hexagonal ordered Si0.5Sn0.5 (space group P6_3mc, hexagonal) (P63mc (form 2) before relaxation) was studied in r²SCAN (remark: doubtful: it includes the strain energy of another functional's geometry), where its total energy with respect to the R3m structure equals 2.52 meV atom⁻¹.